Task: estimate the r2SCAN meta-GGA result for Mo5SiP2 (I4/mcm, tetragonal).
Answer: atomic volume 13.9 Å³/atom

Task: estimate the r2SCAN+rVV10 result for SnBrF (Pmn21).
Answer: magnetization M 0.00 μB per atom

Q: What does r2SCAN meta-GGA give for MgLi2SiS4 (Pnma, orthorhombic)?
A: The ρ_calc is 2.03 g/cm3 and the cohesive energy Ec is 3.98 eV atom⁻¹.

Task: estimate the HSE06 hybrid DFT result for La2GeI2 (R-3m, rhombohedral).
Answer: calculated smallest direct band-gap energy Eg,dir 0.79 eV and calculated energy gap including spin-orbit interaction 0.63 eV

Task: estimate the r2SCAN meta-GGA result for K3NpO6H2 (Pccn, orthorhombic).
Answer: ρ_calc 4.18 g/cm3, signed distance to the hull of all other phases (positive above) -9 meV per atom and cohesive energy Ec 4.50 eV atom⁻¹

Q: What does r2SCAN+rVV10 give for RbSrBi (P4/nmm)?
A: The atomic volume is 46.9 Å³/atom.

Task: estimate the r2SCAN meta-GGA result for Ag3O (P-31m).
Answer: E_form -0.13 eV atom⁻¹

Task: estimate the HSE06 hybrid DFT result for SnLaLiS4 (Ama2, orthorhombic).
Answer: calculated energy band gap 3.47 eV

Q: What does G0W0@r2SCAN give for AlYSiS (P3m1, trigonal)?
A: The minimum direct gap from r²SCAN-based G₀W₀ is 1.72 eV and the difference between the direct and fundamental band gaps (G0W0 from r2SCAN) is 0.78 eV.

Q: What does r2SCAN+rVV10 give for In4Cd5Ag2Se12 (P2_1, monoclinic)?
A: The E_form is -0.61 eV atom⁻¹.

Task: estimate the r2SCAN+rVV10 result for AlAu (Pnma, orthorhombic).
Answer: E_form -0.39 eV atom⁻¹
Experimentally, AlAu (β) has a formation enthalpy of -77.4 kJ/mol, or -0.401 eV/atom.

Task: estimate the r2SCAN+rVV10, for the best-conducting or the mean polarisation result for layered perovskite MoSr2O4.
Answer: ħω_p of the lowest plasmon (most conductive polarisation or polarisation average) 0.96 eV

Q: What does r2SCAN meta-GGA give for RuTh2N3 (Immm, orthorhombic)?
A: The phonon-limited resistivity at 300 K along the most conductive direction (r2SCAN) is 6.47 μΩ·cm, the maximum-to-minimum directional resistivity ratio from the r²SCAN functional is 43.65, the phonon-limited resistivity at 77 K from the Ziman formula (r2SCAN) is 1.60 μΩ·cm, the relative temperature coefficient of the electron-phonon resistivity, d(ln ρ)/dT, at 300 K is 0.42 % per K, the r2SCAN Drude scattering time τ at 300 K is 16.4 fs and the Drude plasma frequency calculated with r2SCAN is 4.45 eV.

Task: estimate the r2SCAN meta-GGA result for Mg9Se8I2 (P-3m1).
Answer: atomic volume 22.7 Å³/atom

Q: What does HSE06 hybrid DFT give for BeLiSb (P6_3mc, hexagonal)?
A: The calculated smallest direct band-gap energy Eg,dir is 1.75 eV.

Q: What does DFT (PBEsol) give for BaPdAl3 (I4mm) (wavelength: 633, thickness: 10)?
A: The CIELAB b* is 5, the CIE 1976 a,b chroma is 5, the fraction of incident solar radiation absorbed by a flat surface is 35 %, the light transmittance τv of a layer of thickness 10 nm under daylight illumination is 32 %, the width of the spectral range with hyperbolic behavior is 0.00 eV and the ΔR between polarizations at 633 nm is 18 points.

Task: estimate the r2SCAN meta-GGA result for K3Na3(NO2)Br5 (Cm).
Answer: E_form -1.60 eV atom⁻¹

Task: estimate the the Bethe-Salpeter equation (on r2SCAN's bands) result for Na3AlP2 (Ibam).
Answer: BSE binding energy of the lowest singlet exciton 0.215 eV, energy separation from S1 to the first bright excitonic state 45 meV and energy of the first non-dark singlet exciton relative to the lowest singlet 45 meV

Task: estimate the HSE06 hybrid DFT result for Cs2NO3F (Cm, monoclinic).
Answer: calculated energy band gap 5.50 eV

Q: What does DFT (PBEsol) give for Mg2Ba (Fd-3m, cubic)?
A: The logarithmically averaged phonon energy ħω_log is 9.1 meV, the London magnetic penetration depth of the defect-free crystal is 79 nm, the intrinsic coherence length ξ0 is 46 nm, the relative width of the superconducting gap distribution on the Fermi surface is 23 % and the electron–phonon coupling constant times mean square phonon energy is 132 meV².

Q: What does isotropic Eliashberg theory in PBEsol give for Zr2PI2 (P-3m1)?
A: The superconducting critical temperature Tc from the isotropic Eliashberg equations is 0.0 K.

Task: estimate the r2SCAN+rVV10 result for 2H-GaAs.
Answer: hole effective mass in the heaviest direction 0.79 m_e, energy separation to the next band at the valence band maximum 0.00 eV, smallest splitting between the lowest and next conduction bands near the conduction band minimum 0.01 eV, minimum splitting between the top two valence bands near the VBM 0.00 eV, average effective mass of the heavier carrier 0.54 m_e and contrast between electron and hole directions 1.2
As measured, GaAs (F-43m) has a hole mass of 0.5 m_e (298 K).

Task: estimate the HSE06 hybrid DFT result for rock-salt SrS (Fm-3m).
Answer: calculated energy band gap 3.47 eV
In experiments on SrS (Fm-3m), the band gap is 4.3 eV (face-centred cubic).

Task: estimate the r2SCAN meta-GGA result for Ti3P (I-4, tetragonal).
Answer: magnetization M 0.00 μB per atom